A surface Ir atom (bonded to 9 Ir, and to O of the adsorbate; 1.2 Å below the adsorbate-free surface's top heavy atom) beside intact adsorbed H2O2 on Ir(111) with one fcc-bound O atom per four top-layer Ir atoms (2×2 periodicity) (at a coverage of 0.98/nm²) was studied in PBEsol ΔSCF on r2SCAN+rVV10 geometries (remark: at best metastable, as a reacted form is lower), where its Ir 4f7/2 core-electron binding energy (CEBE) from E$_{F}$ on a scale anchored to one measured line equals 60.48 eV and its XPS chemical shift of Ir 4f7/2 from the substrate component equals -0.33 eV.